{"formula": "NbCl5", "sg": "I4/m", "xc": "derived from perturbation theory for the dielectric response (r2SCAN)", "largest principal refractive index": 2.14, "largest principal Born charge of Nb [e]": 7.78}
{"formula": "Li2BeSe2", "sg": "I-42d, no. 122", "xc": "r2SCAN+rVV10", "density [g/cm³]": 3.60, "cohesive energy [eV/atom]": 3.67}
{"formula": "CaInF3", "sg": "R3m, no. 160", "xc": "DD-r2SCANH with spin-orbit coupling", "calculated band gap [eV]": 5.31}
{"formula": "ZnSO4", "sg": "I-4, no. 82", "xc": "r2SCAN+rVV10", "magnetic moment [μB/atom]": 0.00}